{"formula": "OH-terminated amorphous HfO₂ (6.7 OH nm⁻²)", "case": "reaction Hf(NEtMe)4 → HfC12H32N4(H)* (in which the surface's O-H bond parts, with what it took from the surface in brackets; Hf(NEtMe)4 = tetrakis(ethylmethylamido)hafnium) at a full inhibitor layer of acetylacetone (enol) (bound by Hacac + OH* → C5H7O2* + H2O; 3.3 per nm²), in-plane cell area 1.19 nm², pressure of the gas 10 Pa", "xc": "transition-state theory on ωB97M-V//r²SCAN+rVV10", "remark": "not checked against measurements; crowded by its periodic images; one patch of a glass that a learned potential made; with estimated vibrations", "log10 of the surface reaction rate constant relative to the adsorbed state, k in s⁻¹, T = 250 °C": -2.7}
{"formula": "bare W(110)", "case": "reaction [C4H10O3P]H* + MoOCl4 → [C4H10O3P]MoOCl3* + HCl at a full inhibitor layer of butylphosphonic acid (bound by BuPO3H2 → PC4H10O3* + ½ H2; 5.4 per nm²), 1.48 nm² cell, gas at 10 Pa", "xc": "transition-state theory on rev-vdW-DF2//r²SCAN+rVV10", "remark": "not checked against measurements; each molecule is taken to wait as the bound ion; from a constrained structure, not a true saddle; its electronic state is in doubt; the adsorbed precursor is ionized, so this holds only at about one per cell; with estimated vibrations", "log10 of the surface reaction rate constant relative to the adsorbed state, k in s⁻¹, T = 400 °C": -13.2}
{"formula": "OH-terminated amorphous Al₂O₃ (7.2 OH nm⁻²)", "case": "reaction Mo(CO)6 → Mo(CO)5* + CO at a full inhibitor layer of methanethiol (bound by MeSH + OH* → CH3S* + H2O; 4.5 per nm²), in-plane cell area 1.11 nm², pressure of the gas 10 Pa", "xc": "transition-state theory on HSE06-D3(BJ)//r²SCAN+rVV10", "remark": "not checked against measurements; from a constrained structure, not a true saddle; one patch of a glass that a learned potential made; the slab has a lower form; with estimated vibrations", "log10 of the surface reaction rate constant relative to the adsorbed state, k in s⁻¹, T = 250 °C": -15.5}
{"formula": "amorphous SiO2 with 4.1 OH per nm²", "case": "reaction [C5H9O2]* + Ru(EtCp)2 → EtCp* + [C5H9O2]Ru(EtCp) (Ru(EtCp)2 = bis(ethylcyclopentadienyl)ruthenium) at a full inhibitor layer of pivalic acid (bound by tBuCOOH + OH* → C5H9O2* + H2O; 2.8 per nm²), less one molecule per cell,, 1.45 nm² cell, gas at 10 Pa", "xc": "transition-state theory on ωB97M-V//r²SCAN+rVV10", "remark": "not checked against measurements; from a constrained structure, not a true saddle; one patch of a glass that a learned potential made; the slab has a lower form; with estimated vibrations", "log10 of the surface reaction rate constant relative to the adsorbed state, k in s⁻¹, T = 250 °C": -39.4}
{"formula": "Mo(110) (clean surface)", "case": "reaction Mo(PhEt)2 → Mo(PhEt)* + PhEt* (Mo(PhEt)2 = bis(ethylbenzene)molybdenum) at a full inhibitor layer of ethanol (bound by EtOH → C2H5O* + ½ H2; 5.9 per nm²), in-plane cell area 1.54 nm², pressure of the gas 10 Pa", "xc": "transition-state theory on optB88-vdW//r²SCAN+rVV10", "remark": "not checked against measurements; from a constrained structure, not a true saddle; the inhibitors move aside, over an unknown barrier; the top may be a constrained point on the way into the layer; with estimated vibrations", "log10 of the surface reaction rate constant relative to the adsorbed state, k in s⁻¹, T = 250 °C": -28.4}
{"formula": "NH₂/NH-terminated amorphous Si₃N₄ (4.3 NH₂/nm², 4.3 NH/nm²)", "case": "reaction Mo(CO)6 → Mo(CO)5* + CO at a full inhibitor layer of HCOOH (bound by HCOOH + NH2* → CHO2* + NH3; 4.3 per nm²), in-plane cell area 1.16 nm², pressure of the gas 10 Pa", "xc": "transition-state theory on rev-vdW-DF2//r²SCAN+rVV10", "remark": "not checked against measurements; an unconfirmed saddle; its edge-sharing tetrahedra may be unusually reactive; one patch of a glass that a learned potential made; the slab has a lower form; with estimated vibrations", "log10 of the surface reaction rate constant relative to the adsorbed state, k in s⁻¹, T = 250 °C": -0.7}
{"formula": "clean (100) surface of TiN", "case": "reaction [C5H9O2]* + MoO2Cl2 → Cl* + [C5H9O2]MoO2Cl* at a full inhibitor layer of pivalic acid (bound by tBuCOOH → C5H9O2* + ½ H2; 3.9 per nm²), less one molecule per cell,, in-plane cell area 1.78 nm², pressure of the gas 10 Pa", "xc": "transition-state theory on rev-vdW-DF2//r²SCAN+rVV10", "remark": "not checked against measurements; a higher saddle may lie on the way; an unconfirmed saddle; other bonds change too; the adsorbed precursor is ionized, so this holds only at about one per cell; with estimated vibrations", "log10 of the surface reaction rate constant relative to the adsorbed state, k in s⁻¹, T = 400 °C": -6.1}
{"formula": "bare Ru(0001)", "case": "reaction [C6H17N2Si]* + HfCp(NMe2)3 → NMe2* + [C6H17N2Si]Hf(C5H5)(NMe2)2* (HfCp(NMe2)3 = (cyclopentadienyl)tris(dimethylamido)hafnium) at a full inhibitor layer of bis(dimethylamino)dimethylsilane (bound by SiMe2(NMe2)2 → SiC6H17N2* + ½ H2; 1.9 per nm²), 1.57 nm² cell, gas at 10 Pa", "xc": "transition-state theory on optB88-vdW//r²SCAN+rVV10", "remark": "not checked against measurements; a structure isn't fully relaxed; from a constrained structure, not a true saddle; with estimated vibrations", "log10 of the surface reaction rate constant relative to the adsorbed state, k in s⁻¹, T = 250 °C": -23.3}
{"formula": "Cu(111) (clean surface)", "case": "reaction BuNH2 → C4H10N* + H* (by N-H scission; BuNH2 = butylamine), in-plane cell area 0.88 nm², pressure of the gas 10 Pa", "xc": "transition-state theory on optB88-vdW//r²SCAN+rVV10", "remark": "r2SCAN+rVV10 missed its lab check on sticking probabilities", "log10 of the surface reaction rate constant relative to the adsorbed state, k in s⁻¹, T = 250 °C": -0.9}
{"formula": "H-capped silicon (100)-(2×1) surface, one H on each atom of the dimers", "case": "reaction SnCl4 → SnCl3* + Cl*, in-plane cell area 1.18 nm², pressure of the gas 10 Pa", "xc": "transition-state theory on rev-vdW-DF2//r²SCAN+rVV10", "remark": "this method missed its lab check on sticking probabilities; with estimated vibrations", "log10 of the surface reaction rate constant relative to the adsorbed state, k in s⁻¹, T = 250 °C": -2.4}